First-principles data

When the first transition state of Si-O bond breaking in the wet etching of SiO2 by aqueous H2F3⁻ (cluster model Si(OSiH3)(OH)F-OSiH3) (3 further explicit waters, etchant at 1 mol/L, associative path; at this point: Si-F forms) is calculated with B3LYP-D4/C-PCM, the Si–O distance to the leaving group is 1.622 Å, the magnitude of the imaginary frequency ν‡ is 143 1/cm, the bond-forming Si–F distance is 2.225 Å and the ∠(incoming group···central atom–leaving group) is 82 °.
When the intermediate in the aqueous cleavage of the Si-O bond of Si(OH)3-OC(O)CH3 (a cluster model of deposited SiO2) by acid hydrolysis with H3O⁺ (3 further explicit waters, etchant at 1 mol/L, associative path; at this point: adduct) is calculated with B3LYP-D4/C-PCM, the Si–O distance to the leaving group is 1.948 Å.
When INT3 of Si-O bond hydrolysis in the Si(OH)2F-OSi(OH)3 cluster model of SiO2 in water (4 further explicit waters, in pure water, associative path; at this point: adduct) is calculated with B3LYP-D4/C-PCM, the Si–O distance to the leaving group is 1.890 Å.
When the first transition state in the aqueous cleavage of the Si-O bond of Si(OH)2F-OH by water (3 further explicit waters, in pure water, associative path; at this point: Si-O forms) is calculated with B3LYP-D4/C-PCM, the Si–O distance to the leaving group is 1.646 Å, the magnitude of the imaginary frequency ν‡ is 118 1/cm, the bond-forming Si–O distance is 2.307 Å and the ∠(incoming group···central atom–leaving group) is 82 °.